First-principles data

formula; system; theory; shortest distance from the molecule's O to the surface's Cu [Å]; net Bader charge of the adsorbed molecule [e]
clean (111) facet of Cu; acetic acid adsorbed, lateral cell area: 0.88 nm²; r2SCAN+rVV10; 2.08; -0.04